Calculated properties

PBEsol run on In at the Σ9 (221)[1-10] symmetric tilt grain boundary in fcc Cu, one solute atom per 0.77 nm² (remark: the same calculation in r2SCAN missed its lab check) finished: E_seg at the most favorable segregation site, relative to a substitutional site in bulk Cu (negative if bound) = -0.36 eV
r2SCAN run on Mg at the Cu/TaN coincidence phase boundary, (111) plane of Cu against the Ta-terminated (0001) plane of WC-type TaN, one solute atom per 0.66 nm², matched at 4:3 surface cells, rotated by 30°, TaN strained by -0.6% and -0.6% (remark: not checked against measurements; an idealized interface, with no sites tried inside the TaN) finished: E_seg at the most favorable segregation site, relative to a substitutional site in bulk Cu (negative if bound) = -0.03 eV